LaCuGa₂Al (I4̄m2), lattice parameters set to LaAgGa₂Al values; DFT-PBEsol; resistivity from phonons at 300 K (in the basal plane) 20.68 μΩ cm; resistivity from phonons at 300 K (along c) 38.90 μΩ cm; electron-phonon coupling constant λ 0.327; electrons' mean free path at 300 K 9.671 nm
IrCuAl2 (P63mc); DFT-r2SCAN; resistivity from phonons at 300 K (in the basal plane) 12.30 μΩ cm; resistivity from phonons at 300 K (along c) 18.92 μΩ cm; electron-phonon coupling constant λ 0.433; electrons' mean free path at 300 K 8.537 nm
Ag (Fm-3m), +1.6% uniaxial strain along [111]; DFT-PBEsol; resistivity from phonons at 300 K (in the basal plane) 1.658 μΩ cm; resistivity from phonons at 300 K (along c) 1.725 μΩ cm; electron-phonon coupling constant λ 0.127; electrons' mean free path at 300 K 51.64 nm; vs measured: unstrained Ag (Fm-3m): resistivity 1.62 μΩ cm (300 K, conductivity), electron–phonon coupling constant 0.1 (point-contact (transport-like) lambda, free-electron model, point-contact spectroscopy); unstrained Ag (fcc, Fm-3m): resistivity 1.6 μΩ cm (293 K)
Zr₂Mo₃Al (R3̄m), lattice parameters set to Zr₂V₃Al values; DFT-PBEsol; resistivity from phonons at 300 K (in the basal plane) 13.30 μΩ cm; resistivity from phonons at 300 K (along c) 27.45 μΩ cm; electron-phonon coupling constant λ 0.393; electrons' mean free path at 300 K 6.266 nm